Computed values

- TaBe2C2 (P-3m1): r2SCAN meta-GGA ΔHf -0.38 eV/atom
- (0001) In2SeS2 surface (P-3m1): r²SCAN+rVV10 ionization potential 6.91 eV
- Sr2CaSbO6 (P21/c): r2SCAN meta-GGA average volume per atom 14.3 Å³/atom
- In7GaP8 (F-43m): r²SCAN's bands fitted to HSE06's (with spin-orbit coupling) Eg of the adopted band structure in HSE06 with spin-orbit interaction 1.42 eV
- stannite Ag2ZnSiSe4, temperature: 600, bands: hse06, carriers: holes, doping: 19: perturbation theory (r²SCAN) clamped-ion permittivity ε∞ used for AMSET transport calculations 7.2
- Hf2Ti3GeO12 (Pc): r2SCAN meta-GGA shear modulus 89 GPa, E-modulus 232 GPa
- Zn3AsS2 (Imm2): r2SCAN meta-GGA rms Fermi velocity 4.53 10⁵ m/s, plasma energy along the a direction 3.73 eV, b-axis plasma energy ħω_p 2.20 eV, ωp,c 1.81 eV
- InNbBr6 (P312): r²SCAN+rVV10 total magnetic moment per atom 0.00 μ_B/atom